Ba2SrIn2As4 in C2/m by PET-OMat-S (machine-learned potential) → atomic volume 31 A^3/atom